First-principles data

1. Mo3TiS6Se2, ultrathin sheet, isotropic in-plane strain of +2%: PBEsol (remark: doubtful) ionisation energy 5.9 eV
2. Sn2SSe, ultrathin sheet: PBEsol (remark: doubtful: the k-points may have missed a band edge, or a crossing of bands) ionisation energy 4.4 eV